Simulation summary

Formula	Space group	System	Method	Remark	Result
Pd₂Al₃	P3̄m1	D5₁₃ structure, uniaxial tension along [101̄0], all other stress components relaxed	DFT (PBEsol)	-	true tensile stress (at 15% tensile strain) 14.2 GPa; true tensile stress (at 17.5% tensile strain) 14.5 GPa; true tensile stress (at 20% tensile strain) 14.4 GPa; true tensile stress (at 22.5% tensile strain) 14.3 GPa; true tensile stress (at 25% tensile strain) 13.9 GPa
fluorinated monoclinic HfO₂(1̄11) with a surface F density of 18.3 × 10¹⁴ cm⁻²	-	C atom (bonded to 3 H and N; C-N 1.46 Å; one of 2 alike) of intact adsorbed Hf(NEtMe)4, θ = 0.76 nm⁻²	PBEsol ΔSCF on r2SCAN+rVV10 geometries	its lab check passed, but had no case like this; the surface is metastable, as it has a lower form; a bond of the surface opens	core-level C 1s binding energy (from the vacuum level of the adsorbate-free surface, calibrated to one measured line) 291.09 eV
Pt₂Al₃	P3̄m1	freestanding nanowire (growth direction [21̄1̄0], diameter 0.58 nm), 7-atom Al₄Pt₃ repeat unit, axial transport at 300 K	PBEsol + non-self-consistent spin-orbit coupling on rescaled r2SCAN geometries	not checked against measurements; functionals differ widely on its moments	ballistic conductance (Fermi level shifted by -0.2 eV) 2.43 G₀; ballistic conductance (Fermi level shifted by -0.1 eV) 3.42 G₀; ballistic conductance (Fermi level shifted by +0.1 eV) 3.53 G₀; ballistic conductance (Fermi level shifted by +0.2 eV) 3.96 G₀
the aqueous cleavage of the Ga-O bond of Ga(OH)2(H2O)-OGa(OH)2(H2O) (a cluster model of Ga2O3) by H2PO4⁻	-	3 further explicit waters, etchant at 1 mol/L, a path on which the metal first binds the new group	LC-ωPBE-D3(BJ)/SMD//B3LYP-D4	this method missed its lab check; includes the metal's uptake of water; the metal may hold too few waters; forms with a further bridge, which can be much lower, were left out	Gibbs energy of the product complex relative to the separated reactants (25 °C) -33.7 kJ/mol
beta-gallia	-	In_Ga-Fe_Ga associate, charge 0, spin 5/2, on the Ga site with 6 O at a mean 2.00 Å and the Ga site with 6 O at a mean 2.00 Å, about C1 symmetry, nucleus: O with 3 Ga at 1.86 to 2.07 Å and 1 Fe at 2.10 Å, 2.1 Å from the atom with the most spin	HSE06 hybrid DFT	-	isotropic ¹⁷O hyperfine coupling a -9.47 MHz; axial ¹⁷O hyperfine coupling b (A∥ = a + 2b) -2.58 MHz; quadrupole coupling eQVzz/h of ¹⁷O -2.67 MHz; field-gradient asymmetry η 0.47; net spin on the atom (in its Voronoi cell) 0.073 electrons; net s spin on the atom (in its PAW sphere) 0.006 electrons
Zn at the fcc Ir Σ5 (310)[001] symmetric tilt GB	-	Γ = 1/0.94 atoms/nm²	RPBE	only its sign in r2SCAN was checked against measurements	Rice-Wang change in the work of separation per solute atom (negative if embrittling) (solute left where the cleavage finds it) -0.40 eV
hydrogen interstitial (H_i) in amorphous In-Ti oxide with In:Ti = 5:1	-	averaged over sites	r2SCAN meta-GGA	a learned potential made the glass; not checked against measurements; some of its traps are shallow in r2SCAN, and may ionise in a larger cell	energy as a hydroxyl beside two trapped electrons less that as a hydride (charge -1) -0.60 eV
the reaction HCOOH* → HCO* + OH* on Mo(321) precovered with 7.2 Cl per nm²	-	1.11 nm² cell	RPBE//rev-vdW-DF2	the layer rearranges into a higher form than its reference, and a lower one may exist; the reactant is unbound in this method, so this means little	activation barrier from the adsorbed reactant 0.41 eV
polar orthorhombic Hf₀.₅Zr₀.₅O₂ (space group 29) with cation-site Gd at 12.5% and compensating O vacancies on 3.12% of the O sublattice	-	film orientation (111), biaxial strain 0%, one Hf₁₄Zr₁₄Gd₄O₆₂ SQS, switching path: uniform, via Pbcm, oxygen through the cation planes	DFT (PBEsol)	not checked against measurements	switching barrier 164.8 meV per formula unit; energy of the reversed state relative to the start, with the dopants left in place 24.1 meV per formula unit; spontaneous polarization (half the charge switched along c) 69.9 μC/cm²
unfunctionalized TiN(100)	-	ordered monolayer of the alcohol C12H26O (R-OH → RO* + ½ H2, R = dodecyl), 3.2 molecules/nm², 2 per cell	optB88-vdW on rev-vdW-DF2 geometries	not checked against measurements; noisy by about 0.05 eV	work function of the uncoated surface 3.19 eV
zb-GaN:Ca,Nb with Ca on 25% and Nb on 12.5% of cation sites	-	unstressed, disorder represented by a single Ga₃₀Ca₁₂Nb₆N₄₈ quasirandom cell	HSE06 on r2SCAN+rVV10 geometries	not checked against measurements	highest filled level relative to the wurtzite phase's (aligned at the anions) -0.02 eV; lowest empty level relative to the wurtzite phase's (aligned at the anions) -0.25 eV
(110) face of GaP with no preadsorbed species	-	etch step *GaCl + Cl2(g) → *GaCl-Cl + Cl (on 1 P), where Cl is shared with Ga (Cl2 splitting its Cl-Cl bond; once the site has reacted with 1 Cl2), 1.25 nm² supercell	r2SCAN+rVV10	the molecule first splits at other atoms; the saddle covers only a later part of the step	Ga-Cl distance at the transition state (a bond that the reaction forms) 2.81 Å; Cl-Cl distance at the transition state (a bond that the reaction breaks) 3.18 Å